First-principles data

Calculations on VCoGe [Pnma] (-2.4% biaxial strain in the (001) plane) with r²SCAN yield a volume of 12.2 Å³ per atom.

With GGA-PBEsol, we obtain for CoGeO3 [R32] a transverse speed of sound in a polycrystal of 3.758 km/s and an elastic Debye temperature of 589.2 K.